We ran DFT (LDA) on TiSSe (P3m1) (remark: doubtful: it includes the strain energy of another functional's geometry) and found that its ΔE_f is -1.29 eV per atom.